First-principles data

HSE06 run on Al3InB2P6 (space group P1, triclinic), Ge_In center, 1-in-4 replacement finished: theoretical width of the largest electronic gap close to E_F = 1.285 eV, theoretical energy gap between occupied and unoccupied states = 0.000 eV
r2SCAN run on (001) CuAu2 surface (space group I4/mmm, tetragonal), 16.5 Å slab finished: average distance from each atom to its closest neighbor = 2.678 angstrom, film thickness measured between the outermost atomic centers = 15.12 angstrom, min. internuclear distance = 2.662 angstrom
r2SCAN+rVV10 run on Rb2VF4 (space group I4/mmm), Ba substituting for Rb, 1 in 8 finished: energy of substitution = 0.93 eV
HSE06 run on CoAuS2 (space group P2/c, monoclinic), Ag_Au center, 1-in-8 replacement finished: energy of substitution = -0.16 eV
MACE-MPA-0 (machine-learned potential) run on (110) AlNi2Mo surface (space group P4/mmm, tetragonal), 5.7 Å slab finished: surface energy = 2.06 J/m^2
HSE06 run on Pb3Y (space group Pm-3m, cubic) finished: N(E) within ~0.4 eV of E_F = 0.522 states/eV per atom
HSE06 run on Al4InP5 (space group I-4, tetragonal) (remark: doubtful) finished: electron effective mass = 0.32 m_e
PBEsol run on Ti4O5 (space group I4/m), (001) surface, 4.1 Å film finished: N(E) within ~0.2 eV of E_F = 0.436 states/eV per atom